{"formula": "Pt8Ti", "sg": "I4/mmm", "case": "DFT-r2SCAN optimised crystal structure", "xc": "LAK + Boltzmann transport with a constant mean free path", "remark": "not checked against measurements", "transverse orbital magnetoresistance Δρ/ρ at Bλ = 100 T nm (averaged over three axes) [%]": 3.1, "transverse orbital magnetoresistance Δρ/ρ at Bλ = 1000 T nm (averaged over three axes) [%]": 60, "orbital LMR at B × MFP = 100 T nm (mean of three axes) [%]": 1.4, "orbital LMR at B × MFP = 1000 T nm (mean of three axes) [%]": 16}